First-principles data

Compound; Symmetry; Method; Result; observed
CoMnSi2Th; I4/mmm; r²SCAN; "density ρ 8.07 g/cm3; energy above the lowest-energy combination of other phases 42 meV per atom; cohesive energy of the solid 5.29 eV per atom; DOS(EF) 0.55 per eV per atom"; -
MgS; F-43m; r²SCAN; "density ρ 2.06 g/cm3; cohesive energy of the solid 3.98 eV per atom"; "MgS (Fm-3m): cohesive energy = 4 eV per atom (from formation heats); MgS (cubic, Fm-3m): density = 2.68 g/cm³ (298 K)"
Cu4KS3; P4/mmm; PBE; "density ρ 4.53 g/cm3; energy above the lowest-energy combination of other phases 34 meV per atom; cohesive energy of the solid 3.43 eV per atom; DOS(EF) 0.46 per eV per atom"; density = 4.565 g/cm³ (tetragonal, X-ray density)
BaNiS2SeTi; Cmcm; r²SCAN; "density ρ 5.17 g/cm3; energy above the lowest-energy combination of other phases 97 meV per atom; cohesive energy of the solid 4.80 eV per atom; DOS(EF) 0.22 per eV per atom"; -
HfInSe3; P-3m1; r2SCAN+rVV10; "density ρ 6.58 g/cm3; energy above the lowest-energy combination of other phases 24 meV per atom; cohesive energy of the solid 4.65 eV per atom"; -
Ba4I2O3; Ibam; r²SCAN; "density ρ 4.95 g/cm3; energy above the lowest-energy combination of other phases -22 meV per atom; cohesive energy of the solid 4.76 eV per atom"; -
MnNiSi; P-62m; r²SCAN; "density ρ 6.50 g/cm3; energy above the lowest-energy combination of other phases 6 meV per atom; cohesive energy of the solid 4.71 eV per atom; DOS(EF) 0.24 per eV per atom"; -
NSeU; P4/nmm; r2SCAN+rVV10; "density ρ 10.72 g/cm3; energy above the lowest-energy combination of other phases -109 meV per atom; cohesive energy of the solid 6.18 eV per atom; DOS(EF) 0.55 per eV per atom"; -
AgTe4TlY; P4/nmm; r2SCAN+rVV10; "density ρ 7.38 g/cm3; energy above the lowest-energy combination of other phases 0 meV per atom; cohesive energy of the solid 3.57 eV per atom; DOS(EF) 0.26 per eV per atom"; -
Mn3NiSi; Cm; r²SCAN; "density ρ 6.67 g/cm3; cohesive energy of the solid 4.06 eV per atom; DOS(EF) 0.37 per eV per atom"; -
Sr2CoIrO6; I4/m; r²SCAN; "density ρ 7.21 g/cm3; energy above the lowest-energy combination of other phases 4 meV per atom; cohesive energy of the solid 5.21 eV per atom; DOS(EF) 0.16 per eV per atom"; -
Au3CaLu2; P-3m1; r²SCAN; "density ρ 12.33 g/cm3; energy above the lowest-energy combination of other phases 26 meV per atom; cohesive energy of the solid 4.38 eV per atom; DOS(EF) 0.41 per eV per atom"; -
LiNiFeO3; Imm2; r2SCAN+U; "density ρ 5.24 g/cm3; energy above the lowest-energy combination of other phases 6 meV per atom"; -
ReAlSi; I4mm; PBE; "density ρ 9.72 g/cm3; energy above the lowest-energy combination of other phases -97 meV per atom; cohesive energy of the solid 5.74 eV per atom"; -
GdLuO4Yb; Pmc21; r²SCAN; "density ρ 9.81 g/cm3; cohesive energy of the solid 6.70 eV per atom"; -
Co4NiPt; P21/m; r²SCAN; "density ρ 11.72 g/cm3; energy above the lowest-energy combination of other phases 20 meV per atom; DOS(EF) 0.56 per eV per atom"; -
matlockite-type barium fluoride iodide; P4/nmm; PBE; "density ρ 5.16 g/cm3; energy above the lowest-energy combination of other phases -36 meV per atom; cohesive energy of the solid 4.35 eV per atom"; BaIF (P4/nmm): density = 5.45 g/cm³ (Eu-doped)
Ge3La2Mn2Si; I-4m2; r²SCAN; "density ρ 6.29 g/cm3; cohesive energy of the solid 4.50 eV per atom; DOS(EF) 0.449 per eV per atom"; -
rock-salt MnN; Fm-3m; r2SCAN+rVV10; "density ρ 6.29 g/cm3; cohesive energy of the solid 4.79 eV per atom; DOS(EF) 0.302 per eV per atom"; -
CoH7Hf; F-43m; r²SCAN; "density ρ 6.74 g/cm3; energy above the lowest-energy combination of other phases 180 meV per atom; cohesive energy of the solid 3.09 eV per atom"; -
Ge4Mn3NaO12; Im-3; r²SCAN; "density ρ 5.76 g/cm3; energy above the lowest-energy combination of other phases 98 meV per atom; cohesive energy of the solid 4.84 eV per atom; DOS(EF) 0.69 per eV per atom"; -
HfOI; Pmmn; r2SCAN+rVV10; "density ρ 7.70 g/cm3; energy above the lowest-energy combination of other phases 279 meV per atom; cohesive energy of the solid 5.76 eV per atom; DOS(EF) 0.30 per eV per atom"; -
defect chalcopyrite HgIn2Te4; -; PBE; "density ρ 5.99 g/cm3; energy above the lowest-energy combination of other phases -22 meV per atom; cohesive energy of the solid 2.37 eV per atom"; density = 6.3 g/cm³ (defect chalcopyrite (uncertain))
CuLaMgTe3; Cmcm; r2SCAN+rVV10; "density ρ 6.33 g/cm3; energy above the lowest-energy combination of other phases 48 meV per atom; cohesive energy of the solid 4.06 eV per atom"; -
Ca2AuBi; Fm-3m; PBE; "density ρ 7.30 g/cm3; cohesive energy of the solid 3.19 eV per atom; DOS(EF) 0.01 per eV per atom"; -
Au2HgS2; C2/m; r2SCAN+rVV10; "density ρ 9.16 g/cm3; energy above the lowest-energy combination of other phases -10 meV per atom; cohesive energy of the solid 3.04 eV per atom"; -
Hf2MgN5Ta; Cm; r2SCAN+rVV10; "density ρ 9.24 g/cm3; energy above the lowest-energy combination of other phases 54 meV per atom; cohesive energy of the solid 6.90 eV per atom"; -
Br4I2MnTc; C2; r2SCAN+U; "density ρ 4.50 g/cm3; energy above the lowest-energy combination of other phases 11 meV per atom"; -
Ca5NiSr3; P3m1; PBE; "density ρ 2.28 g/cm3; energy above the lowest-energy combination of other phases 13 meV per atom; cohesive energy of the solid 2.15 eV per atom; DOS(EF) 0.84 per eV per atom"; -
Br3CsPt; Pm-3m; r²SCAN; "density ρ 6.44 g/cm3; energy above the lowest-energy combination of other phases 150 meV per atom; cohesive energy of the solid 3.03 eV per atom; DOS(EF) 0.20 per eV per atom"; -
CrOF2; Cc; r2SCAN+U; "density ρ 4.05 g/cm3; energy above the lowest-energy combination of other phases 107 meV per atom"; -
BCoTa; Pnma; r²SCAN; "density ρ 12.90 g/cm3; energy above the lowest-energy combination of other phases 41 meV per atom; cohesive energy of the solid 6.86 eV per atom; DOS(EF) 0.64 per eV per atom"; -